First-principles data

At the HSE06+D3(BJ) level, S_O near the interface of monolayer MoS2 capped with amorphous Al2O3 (site in the amorphous Al2O3 film, 3.6 Å off interface 1, CN = 3 (Al)) (remark: one site in one model; a metastable level; not converged with the cell's size; this method missed its lab check) shows a transition level above valence band of monolayer MoS2 (+1/0) of 0.52 eV, a transition level below conduction band of monolayer MoS2 (+1/0) of 1.60 eV, a transition level above valence band of amorphous Al2O3 (+1/0) of 1.22 eV and a transition level below conduction band of amorphous Al2O3 (+1/0) of 4.22 eV.
According to TASK, V_O + H near the interface of amorphous SiO2 on single-layer MoS2 (at a depth of 1.8 Å in amorphous SiO2 from interface 1) (remark: one site in one model; one charge is only metastable; the passivant doesn't stay bonded at the defect; includes a wider rearrangement of the stack; an unsure charge correction; the same calculation in HSE06 missed its lab check) has a transition level above valence band of monolayer MoS2 (+3/+1) of -1.57 eV.
According to HISS, an O vacancy with 2 N in place of 2 O beside it near the interface of amorphous HfO2 on monolayer MoS2 (at a depth of 1.1 Å in amorphous HfO2 from interface 1) (remark: one site in one model; one charge is only metastable; involves a charge at which two N have bonded as N2 or its anion; the defect moves or rebonds away from this site; includes a wider rearrangement of the stack; the same calculation in HSE06 missed its lab check) has a transition level above valence band of monolayer MoS2 (+3/+2) of 2.63 eV and a transition level above valence band of monolayer MoS2 (+2/+1) of 2.45 eV.